Simulation summary

PBE gives AlInN<sub>2</sub> [Cm] an E<sub>form</sub> of -0.6 eV per atom. PBEsol predicts that CN<sub>2</sub>Ti<sub>2</sub>Zr [I4mm] has an E<sub>form</sub> of -1.6 eV per atom. vdW-DF predicts that CdMg<sub>9</sub>O<sub>12</sub>Zn<sub>2</sub> [C2/m] (remark: doubtful: it includes the strain energy of another functional's geometry) has an E<sub>form</sub> of -2.7 eV per atom. Measurements on GeO2 (quartz type, P3121) find a formation enthalpy of -131.7 kcal/mol. PBEsol predicts that germanium dioxide [P6<sub>4</sub>22] has an E<sub>form</sub> of -1.5 eV per atom. LDA gives Ge<sub>2</sub>SSe [Pmc2<sub>1</sub>] (remark: doubtful: it includes the strain energy of another functional's geometry) an E<sub>form</sub> of -0.3 eV per atom. PET-MAD-S 1.6+D3(BJ) (machine-learned potential) gives LiBeAs [P4/nmm] an E<sub>form</sub> of -0.6 eV per atom. PBE+D3(BJ) gives CdCl<sub>4</sub>Zn [C2/m] an E<sub>form</sub> of -1.2 eV per atom. MACE-MPA-0 (machine-learned potential) gives AlGa<sub>5</sub>Nb<sub>2</sub> [Cmmm] an E<sub>form</sub> of -0.3 eV per atom. r2SCAN predicts that Al<sub>2</sub>PSb [Pm] has an E<sub>form</sub> of -0.4 eV per atom. MACE-MPA-0 (machine-learned potential) gives AlN<sub>2</sub>Sc [C2/m] an E<sub>form</sub> of -1.5 eV per atom. PET-OMat-S (machine-learned potential) gives CoFe<sub>3</sub>Ni<sub>4</sub> [Pm] an E<sub>form</sub> of 0.0 eV per atom. rev-vdW-DF2 gives C<sub>2</sub>HfSi [R3m] (remark: doubtful: it includes the strain energy of another functional's geometry) an E<sub>form</sub> of -0.1 eV per atom.